α-cristobalite SiO2(101) with 4.9 single silanols per nm², band of the symmetric Si-Cl stretch of Cl bonded to Si (one mode per cell) at the reacting site after the step O-SiMe3* + Si2Cl6 → O-Si(SiCl3)Cl2* + SiMe3Cl (earlier: SiMe3(NMe2) binds at O-H and loses NMe2 as HNMe2; SiCl3 = trichlorosilyl), 1.6 nm² cell
functional: PBEsol
remark: such values missed their lab check in r2SCAN+rVV10; the product may have lower forms; less sure, as it couples to atoms that were held
harmonic wavenumber: 461 cm-1

TiAl3 [I4/mmm], I_i, I pushes one Al aside and takes its lattice position, I2 atmosphere at 1 bar, barring compound formation
functional: PBEsol on rescaled r2SCAN geometries
remark: not checked against measurements; the lowest interstitial has a host atom off its site, which may take a high barrier to reach; a lower, broken-up form of the interstitial isn't counted
log10 of the equilibrium concentration of dissolved I in atoms per host atom at 100 °C: -66.5
log10 of the equilibrium concentration of dissolved I in atoms per host atom at 400 °C: -39.0
log10 of the equilibrium concentration of dissolved I in atoms per host atom at 800 °C: -26.2